DFT results

Compound; Space group; Case; Functional; Result
W2MoGeSi5; Cm; -1% uniaxial strain along [010]; SevenNet-l3i5 (machine-learned potential); "strain energy Es 1.314 meV per atom; stress along the uniaxial loading direction (positive for tension) -3.014 GPa"
InCl; Cmcm; +2.4% uniaxial strain along [010]; DFT (PBEsol); "strain energy Es 0.933 meV per atom; stress along the uniaxial loading direction (positive for tension) 0.477 GPa"
MnCoB2; Pmn21; +1.6% uniaxial strain along [100]; MACE-MPA-0 (machine-learned potential); "strain energy Es 1.535 meV per atom; stress along the uniaxial loading direction (positive for tension) 3.992 GPa"
germanium(IV) nitride (Ge3N4); I-43d; +2.4% uniaxial strain along [110]; MACE-MPA-0 (machine-learned potential); "strain energy Es 5.288 meV per atom; stress along the uniaxial loading direction (positive for tension) 6.136 GPa"
tellurium-I; -; +1.5% biaxial strain in the (0001) plane; PBEsol+D3; "strain energy Es 2.230 meV per atom; mean in-plane stress σ∥ (positive = tensile) 0.757 GPa"
Cd2ZnSeTe2; Imm2; +3% biaxial strain in the (100) plane; DFT-LDA; "strain energy Es 14.01 meV per atom; mean in-plane stress σ∥ (positive = tensile) 2.522 GPa"
InAl3N4; Cm; +1.5% uniaxial strain along [010]; DFT (PBEsol); "strain energy Es 2.019 meV per atom; stress along the uniaxial loading direction (positive for tension) 3.778 GPa"
SnSi5C6; P3m1; -4.5% uniaxial strain along [0001], other dimensions held; GFN1-xTB (tight binding); "strain energy Es 33.22 meV per atom; stress along the uniaxial loading direction (positive for tension) -21.09 GPa"
half-Heusler TiPtGe; F-43m; +1% biaxial strain in the (111) plane; r2SCAN meta-GGA; "strain energy Es 3.357 meV per atom; mean in-plane stress σ∥ (positive = tensile) 3.032 GPa"
HZO (HfZrO4); P-4m2; +3.38% shear strain between [110] and [001]; DFT (PBE); "strain energy Es 0.120 meV per atom; shearing stress 0.167 GPa"
TaNb3As2P2; Cm; -1% biaxial strain in the (001) plane; PET-OMat-S (machine-learned potential); "strain energy Es 2.667 meV per atom; mean in-plane stress σ∥ (positive = tensile) -2.596 GPa"
VO2(B); C2/m; +1% biaxial strain in the (100) plane; MACE-MPA-0 (machine-learned potential); "strain energy Es 1.537 meV per atom; mean in-plane stress σ∥ (positive = tensile) 2.012 GPa"
CrWVO6; P-421m; +2.4% biaxial strain in the (001) plane; MACE-MPA-0 (machine-learned potential); "strain energy Es 11.40 meV per atom; mean in-plane stress σ∥ (positive = tensile) 6.622 GPa"
ζ-Fe2N-type tungsten semicarbide; -; -2.4% biaxial strain in the (001) plane, other dimensions held; MACE-MPA-0 (machine-learned potential); "strain energy Es 39.10 meV per atom; mean in-plane stress σ∥ (positive = tensile) -21.73 GPa"
hcp copper; -; +1% biaxial strain in the (11-20) plane; MACE-MPA-0 (machine-learned potential); "strain energy Es 1.521 meV per atom; mean in-plane stress σ∥ (positive = tensile) 2.036 GPa"
In3Ga2Al2P7; R3m; +2.4% biaxial strain in the (10-10) plane; PET-OMat-S (machine-learned potential); "strain energy Es 11.19 meV per atom; mean in-plane stress σ∥ (positive = tensile) 3.157 GPa"